DFT (PBE) run on MnFePt (P3m1) (remark: not the ground state) finished: ΔEf = -0.06 eV per atom
DFT (PBE) run on ordered W0.5Mo0.5 (Ama2) finished: ΔEf = 0.08 eV per atom
DFT (PBE) run on HfSn2O6 (P-3m1) finished: ΔEf = -2.05 eV per atom
MACE-MPA-0 (machine-learned potential) run on ZrGeSi2O8 (R3m) finished: ΔEf = -2.67 eV per atom
DFT (PBEsol) run on Ag4FCl3 (P4/mmm) finished: ΔEf = -0.53 eV per atom
PET-MAD-S 1.6 (machine-learned potential) run on ordered Rb0.5Li0.5Au (P4/mmm) finished: ΔEf = -0.30 eV per atom
DFT (PBE) run on VIr2NiSi4 (P4/mmm) finished: ΔEf = -0.34 eV per atom
DFT-LDA run on ordered Rb0.5K0.5NbO3 (P4/mmm) (remark: doubtful: it includes the strain energy of another functional's geometry) finished: ΔEf = -2.94 eV per atom
DFT-LDA run on AuBiBr4 (Cmmm) (remark: doubtful: it includes the strain energy of another functional's geometry) finished: ΔEf = -0.69 eV per atom
DFT (PBEsol) run on CdCuSn2O6 (R3) finished: ΔEf = -1.32 eV per atom
r2SCAN meta-GGA run on ordered Ta0.2Nb0.8N (C2/m) (remark: doubtful: it includes the strain energy of another functional's geometry) finished: ΔEf = -1.16 eV per atom
r2SCAN meta-GGA run on CuSn8Sb (C222) (remark: doubtful: it includes the strain energy of another functional's geometry) finished: ΔEf = 0.18 eV per atom
DFT (PBE) run on PbSi4C3Ge2 (I-4m2) finished: ΔEf = 0.55 eV per atom
SCAN run on K2ZrMoO6 (P4/mmm) (remark: doubtful: it includes the strain energy of another functional's geometry) finished: ΔEf = -2.63 eV per atom
SevenNet-0 (machine-learned potential) run on ordered CdS0.25Se0.5Te0.25 (P3m1) finished: ΔEf = -0.58 eV per atom
DFT (PBE) run on RuCo3 (Cmc21) finished: ΔEf = 0.11 eV per atom
DFT (PBE) run on La2ScInO6 (Fm-3m) (remark: doubtful: it includes the strain energy of another functional's geometry) finished: ΔEf = -2.70 eV per atom
DFT-LDA run on CoNi2RhAl4 (Imma) (remark: doubtful: it includes the strain energy of another functional's geometry) finished: ΔEf = -0.77 eV per atom
DFT (PBE) run on Fe21In2P6 (Fm-3m) finished: ΔEf = -0.22 eV per atom
PET-MAD-S 1.6 (machine-learned potential) run on AlVGe2 (R3m) finished: ΔEf = 0.45 eV per atom
SevenNet-0 (machine-learned potential) run on ordered In0.5Ga0.5Sb (C222) finished: ΔEf = 0.04 eV per atom
r2SCAN meta-GGA run on AgCu5AlSn (R3m) (remark: doubtful: it includes the strain energy of another functional's geometry) finished: ΔEf = 0.02 eV per atom
DFT (PBEsol) run on Hf2ZrMoN4 (P4mm) (remark: doubtful: it includes the strain energy of another functional's geometry) finished: ΔEf = -1.50 eV per atom
PET-OMat-S (machine-learned potential) run on ordered In0.875Ga0.125 (Cmmm) finished: ΔEf = 0.01 eV per atom
WC run on CaCu3Ti4O12 (Im-3) (remark: doubtful: it includes the strain energy of another functional's geometry) finished: ΔEf = -2.46 eV per atom
PET-OMat-S (machine-learned potential) run on GeSb4Se4 (P-3m1) (remark: doubtful: it includes the strain energy of another functional's geometry) finished: ΔEf = -0.16 eV per atom
PET-OMat-S (machine-learned potential) run on Ge2Ga2Te5 (P-3m1) (remark: doubtful: it includes the strain energy of another functional's geometry) finished: ΔEf = -0.13 eV per atom
DFT-LDA run on TaTi3Se8 (P-3m1) finished: ΔEf = -1.07 eV per atom
DFT-LDA run on Al3B3N5P (Amm2) (remark: doubtful: it includes the strain energy of another functional's geometry) finished: ΔEf = -0.75 eV per atom
DFT (PBEsol) run on Ba3Ru2SnO9 (Cmmm) (remark: doubtful: it includes the strain energy of another functional's geometry) finished: ΔEf = -2.05 eV per atom
DFT (PBE) run on Y2In3BP6 (Cm) finished: ΔEf = -0.38 eV per atom
DFT (PBE) run on MgIn2GeO6 (P-6m2) finished: ΔEf = -1.73 eV per atom